Calculated properties

At the transition-state theory on HSE06-D3(BJ)//r²SCAN+rVV10 with a ωB97M-V cluster correction level, the reaction O-AsCl2* + H2O → O-AsCl(OH)* + HCl (co-reactant's ligand exchange; following O-H* + AsCl3 → O-AsCl2* + HCl; the grafted As is bonded to one O of the surface) on low-cristobalite SiO<sub>2</sub>(101) carrying 4.9 single (Q³) SiOH groups per 100 Å² (1.63 nm² cell) (remark: r2SCAN+rVV10 missed its lab check on barriers; a higher saddle may lie on the way) shows a decadic logarithm of the unimolecular rate constant (s⁻¹) for reaction of the adsorbed complex at 300 °C of 3.7 and a decadic logarithm of the unimolecular rate constant (s⁻¹) for reaction of the adsorbed complex at 400 °C of 5.0.